Calculated properties

A (001) slab of Pb9O4Br10 in P4/n (Br (out of 5 Br) termination above a half layer of Br, 4 Br (out of 5 Br) and 4 Pb) was studied in r2SCAN+rVV10, where its outward displacement of the outermost Br atoms relative to the slab centre equals 0.53 angstrom.

A (40-1) slab of CoV2Se4 in C2/m (Co0.5Se0.5 (out of CoSe2) termination above a half layer of V, a half layer of Se, a half layer of Se, a half layer of V, Co0.5Se1.5 (out of CoSe2) and V) was studied in r2SCAN, where its outward displacement of the outermost Co atoms relative to the slab centre equals -0.38 angstrom and its outward displacement of the outermost Se atoms relative to the slab centre equals 0.02 angstrom.

Within r2SCAN, the (001) surface of TaW in P4/nmm (ending in Ta over W) is found to have an outward displacement of the outermost Ta atoms relative to the slab centre of -0.11 angstrom.

The (112) surface of Ba2AgAu3Zn4 in P-4m2 (ending in AuZn over Ba2AgAuZn2) was studied in r2SCAN, where its outward displacement of the outermost Au atoms relative to the slab centre equals -0.47 angstrom and its outward displacement of the outermost Zn atoms relative to the slab centre equals -0.23 angstrom.

The (010) surface of In2O3 in Pbca (ending in O over O and O) was studied in r2SCAN, where its outward displacement of the outermost O atoms relative to the slab centre equals -0.25 angstrom.

A (001) slab of ScFeSi in Pnma (Sc termination above Si) was studied in r2SCAN, where its outward displacement of the outermost Sc atoms relative to the slab centre equals -0.01 angstrom.

A (010) slab of kagome-staircase nickel orthovanadate (a half layer of O termination above NiVO2) was studied in r2SCAN+U, where its outward displacement of the outermost O atoms relative to the slab centre equals -0.08 angstrom.

A (100) slab of SrNiSi3 in I4mm (SrNiSi3 termination above SrNiSi3) was studied in r2SCAN, where its outward displacement of the outermost Sr atoms relative to the slab centre equals 0.12 angstrom and its outward displacement of the outermost Ni atoms relative to the slab centre equals -0.21 angstrom.

A (001) slab of magnesium telluromolybdate in P21212 (2 O termination above Mo) was studied in r2SCAN+rVV10, where its outward displacement of the outermost O atoms relative to the slab centre equals -0.01 angstrom.

The (010) surface of AgAuF5 in P-1 (ending in half a plane of Au over F) was studied in r2SCAN, where its outward displacement of the outermost Au atoms relative to the slab centre equals -0.64 angstrom.

A (010) slab of Ti3Sn7O20 in Cmmm (5 O termination above Ti3Sn7O10) was studied in r2SCAN, where its outward displacement of the outermost O atoms relative to the slab centre equals 0.02 angstrom.

Within r2SCAN, the (10-1) surface of TeOF2 in P21 (ending in F over F, 2 Te and O) is found to have an outward displacement of the outermost F atoms relative to the slab centre of 0.10 angstrom.

Within r2SCAN, a (010) slab of CuScSnSeS2 in Cmcm (Sn termination above 2 S) is found to have an outward displacement of the outermost Sn atoms relative to the slab centre of -0.39 angstrom.

The (100) surface of Mn3Ta2S8 in Pbam (ending in S over Mn, S, S, Ta and S) was studied in r2SCAN, where its outward displacement of the outermost S atoms relative to the slab centre equals 0.02 angstrom.

Within r2SCAN, a (100) slab of B19 TiPd (TiPd termination above TiPd) is found to have an outward displacement of the outermost Pd atoms relative to the slab centre of 0.01 angstrom and an outward displacement of the outermost Ti atoms relative to the slab centre of -0.13 angstrom.

Within r2SCAN, a (110) slab of Ba2RhO4 in I4/mmm (a half layer of O termination above Ba2RhO2) is found to have an outward displacement of the outermost O atoms relative to the slab centre of -0.17 angstrom.